Computed values

Calculations on h-BN-like GaN with 16.7% Y substitution on the cation sublattice, layers constrained to be planar (in-plane lattice fixed to that of wurtzite (0001) at +1% biaxial strain, one Ga40Y8N48 special quasirandom structure) with r²SCAN+rVV10 (remark: not checked against measurements) yield an energy relative to the wz film of 402.8 meV per formula unit.
With r2SCAN, we obtain for h-BN-like GaN with 33.3% Sc substitution on the cation sublattice, layers constrained to be planar (in-plane lattice fixed to that of wurtzite (0001) at -2% biaxial strain, one Ga32Sc16N48 special quasirandom structure) (remark: not checked against measurements) an energy relative to the wz film of 444.2 meV per formula unit.
With LDA, we obtain for h-BN-like Al0.67Sc0.33N with 8.33% B substitution on the cation sublattice, layers constrained to be planar (in-plane lattice fixed to that of wurtzite (0001) at -2% biaxial strain, one Al28Sc16B4N48 special quasirandom structure) (remark: not checked against measurements) an energy relative to the wz film of 232.1 meV per formula unit.
With r2SCAN, we obtain for h-BN-like GaN with 8.33% La substitution on the cation sublattice, layers constrained to be planar (in-plane lattice fixed to that of wurtzite (0001) at +1% biaxial strain, one Ga44La4N48 special quasirandom structure) (remark: not checked against measurements) an energy relative to the wz film of 461.7 meV per formula unit.
Calculations on h-BN-like Al0.75Sc0.25N with 8.33% Ga substitution on the cation sublattice, layers constrained to be planar (in-plane lattice fixed to that of wurtzite (0001) at +1% biaxial strain, one Al32Sc12Ga4N48 special quasirandom structure) with HSE06 on r²SCAN+rVV10 geometries (remark: not checked against measurements) yield an energy relative to the wz film of 241.1 meV per formula unit.
With r2SCAN, we obtain for h-BN-like AlN with 16.7% Y substitution on the cation sublattice, layers constrained to be planar (in-plane lattice fixed to that of wurtzite (0001) at -3% biaxial strain, one Al40Y8N48 special quasirandom structure) (remark: not checked against measurements) an energy relative to the wz film of 552.7 meV per formula unit.
With r2SCAN, we obtain for h-BN-like GaN with 33.3% Y substitution on the cation sublattice, layers constrained to be planar (in-plane lattice fixed to that of wurtzite (0001) at 0% biaxial strain, one Ga32Y16N48 special quasirandom structure) (remark: not checked against measurements) an energy relative to the wz film of 323.5 meV per formula unit.
With r2SCAN, we obtain for (Mg, Ta) co-doped layered hexagonal AlN with 25% Mg and 12.5% Ta on the cation sites, layers held flat (in-plane lattice fixed to that of wurtzite (0001) at -2% biaxial strain, one Al30Mg12Ta6N48 special quasirandom structure) (remark: not checked against measurements) an energy relative to the wz film of 379.6 meV per formula unit.
With r²SCAN+rVV10, we obtain for h-BN-like AlN with 16.7% B substitution on the cation sublattice, layers constrained to be planar (in-plane lattice fixed to that of wurtzite (0001) at -3% biaxial strain, one Al40B8N48 special quasirandom structure) (remark: not checked against measurements) an energy relative to the wz film of 472.4 meV per formula unit.
Calculations on h-BN-like AlN with 16.7% La substitution on the cation sublattice, layers constrained to be planar (in-plane lattice fixed to that of wurtzite (0001) at -1% biaxial strain, one Al40La8N48 special quasirandom structure) with LDA (remark: not checked against measurements) yield an energy relative to the wz film of 458.4 meV per formula unit.
With PBEsol, we obtain for planar layered-hexagonal AlN, constrained flat (in-plane lattice fixed to that of wurtzite (0001) at +3% biaxial strain) (remark: not checked against measurements) an energy relative to the wz film of 183.5 meV per formula unit.
With HSE06 on r²SCAN+rVV10 geometries, we obtain for h-BN-like GaN with 25% Sc substitution on the cation sublattice, layers constrained to be planar (in-plane lattice fixed to that of wurtzite (0001) at -1% biaxial strain, one Ga36Sc12N48 special quasirandom structure) (remark: not checked against measurements) an energy relative to the wz film of 448.4 meV per formula unit.
With r2SCAN, we obtain for (Zn, Si) co-doped layered hexagonal AlN with 8.33% Zn and 8.33% Si on the cation sites, layers held flat (in-plane lattice fixed to that of wurtzite (0001) at 0% biaxial strain, one Al40Zn4Si4N48 special quasirandom structure) (remark: not checked against measurements) an energy relative to the wz film of 460.1 meV per formula unit.
Calculations on layered hexagonal (held flat) AlN with B on 8.33% of the cation sites (clamped to the wurtzite phase's (0001) plane at +1% biaxial strain, one quasi-random Al44B4N48 cell) with r²SCAN+rVV10 (remark: not checked against measurements) yield an energy relative to the wz film of 341.3 meV per formula unit.
With LDA, we obtain for h-BN-like AlN with 33.3% Gd substitution on the cation sublattice, layers constrained to be planar (in-plane lattice fixed to that of wurtzite (0001) at 0% biaxial strain, one Al32Gd16N48 special quasirandom structure) (remark: not checked against measurements) an energy relative to the wz film of 356.2 meV per formula unit.
Calculations on h-BN-like GaN with 16.7% La substitution on the cation sublattice, layers constrained to be planar (in-plane lattice fixed to that of wurtzite (0001) at +3% biaxial strain, one Ga40La8N48 special quasirandom structure) with r²SCAN+rVV10 (remark: not checked against measurements) yield an energy relative to the wz film of 361.8 meV per formula unit.